{"compound": "ordered CdS0.4Te0.6", "space_group": "Imm2", "method": "MS1", "remark": "doubtful: it includes the strain energy of another functional's geometry", "E_f [eV per atom]": -0.50}
{"compound": "Na2PdO3 (sodium palladium oxide)", "space_group": "C2/m", "method": "DFT-r2SCAN", "E_f [eV per atom]": -1.25}
{"compound": "Al2 As2 Ga1 Sb1", "space_group": "Imm2", "method": "DFT-PBEsol", "polycrystalline shear wave velocity [km/s]": 2.872, "elastic-constant Debye temperature T_D [K]": 326.1}
{"compound": "La2ScInN (lanthanum scandium indium nitride)", "space_group": "P4/mmm", "method": "optB88-vdW", "density of electronic states g(E) within roughly 0.4 eV on either side of the Fermi level [states/eV per atom]": 0.831}
{"compound": "SrRhGa intermetallic", "space_group": "P4/nmm", "method": "DFT-HSE06", "theoretical bandgap [eV]": 0.00}
{"compound": "Ag2ZrP2 (silver zirconium phosphide)", "space_group": "P-3m1", "method": "DFT (LDA)", "atomic volume [A^3/atom]": 17.4}
{"compound": "Mn2As (manganese arsenide)", "space_group": "P4/nmm", "system": "constrained to the Mn2Sb lattice", "method": "MS-B86bl", "density of electronic states g(E) within roughly 0.2 eV on either side of the Fermi level [states/eV per atom]": 0.662, "electron spin polarization in an energy window around E_F [%]": -29.78, "largest local magnetic moment (spin contribution) [μB]": 4.095, "observed": "unstrained Mn2As (Cu2Sb (C38) type, P4/nmm): ordered moment = 3.5 μB (for Mn, 298 K, B site, neutron diffraction)"}
{"compound": "Cr1 F6 Ge1 In1", "space_group": "P3", "method": "DFT (LDA)", "magnetization M [μB/atom]": 0.33}
{"compound": "CdPbP2", "space_group": "I-42d", "method": "DFT-PBEsol", "E_f [eV per atom]": 0.12}
{"compound": "LiCuInAlTe4", "space_group": "I-4", "system": "+3% uniaxial strain along [110]", "method": "DFT-HSE06", "theoretical bandgap [eV]": 2.05}
{"compound": "Cs1 Li1 Na1 S4 Ta1", "space_group": "I-4", "system": "1 GPa", "method": "DFT-PBEsol", "lowest zone-centre optic mode frequency (negative when imaginary) [cm-1]": 51.89, "mean electronic dielectric constant ε_∞": 4.362, "isotropically averaged refractive index n(λ → ∞)": 2.089, "optical birefringence (extraordinary minus ordinary)": 0.048}
{"compound": "C1 N1 Nb2 Ta2", "space_group": "Imm2", "system": "constrained to the Ta2Mo2CN lattice", "method": "HSE12s", "theoretical bandgap [eV]": 0.00}